V5Si3 in I4/mcm; r2SCAN; shear modulus 135 GPa; Young's modulus 331 GPa; vs measured: shear modulus 101 GPa, Young's modulus 257 GPa (D8m)
AgCd2GaS4 in Pmn2_1; G0W0 with spin-orbit coupling; calculated band gap 2.40 eV; vs measured: optical gap 2.15 eV (orthorhombic, 300 K)
Gd3YO6 in R-3; r2SCAN; density 7.00 g/cm³; energy above competing phases 15 meV/atom; cohesive energy 7.07 eV/atom
Cd7ZnTe8 in F-43m, Na on Cd's site; a hydrogen-like model (on r2SCAN+rVV10's band mass) (remark: a hydrogen-like estimate); defect's acceptor level, above the valence-band top 0.08 eV; defect's deepest level, from the nearer band edge 0.08 eV
Pd6Au5As in Immm; r2SCAN; shear modulus 38 GPa; Young's modulus 105 GPa
CsLaZnTe3 in Cmcm, (010) facet; r2SCAN; surface energy 0.19 J/m²
In2Te in P-3m1, (01-11) facet; RPBE (remark: relaxed again to an a axis 8% longer than its try's); adsorption energy of H by RPBE 0.81 eV
UCo5 in R-3m; r2SCAN; magnetic moment 0.82 μB per atom
CuZn7 in P-6m2; r2SCAN+rVV10; formation energy -0.05 eV per atom
CoAl3 in C2/m, O interstitial defect (O_i); r2SCAN; binding energy of one added O atom 3.12 eV; volume that one added O atom takes up 5.0 Å³; change of the cell's net moment with one O atom added 0.00 μB
ilmenite-type CaSnO3; the study of doping limits (r2SCAN, against HSE06's band edges); p-type doping limit above the valence-band top 1.71 eV; n-type doping limit below the conduction-band bottom 0.14 eV
β-Gd2Mo3O12 in P-42_1m, Mg interstitial defect (Mg_i); r2SCAN; binding energy of one added Mg atom 0.34 eV; voltage for one added Mg atom 0.17 V; volume that one added Mg atom takes up -27.3 Å³; change of the cell's net moment with one Mg atom added 0.00 μB
SrGa4O7 in C2/c; HSE06; calculated least direct gap 4.34 eV; calculated band gap with spin-orbit coupling 4.34 eV
Sn5S7 in C2/m; r2SCAN+rVV10; magnetic moment 0.00 μB per atom
LiScTeSe in P3m1; r2SCAN+rVV10; formation energy -1.55 eV per atom
HgIn2Se3 in R3m; HSE06 (remark: without spin-orbit coupling); calculated band gap 0.07 eV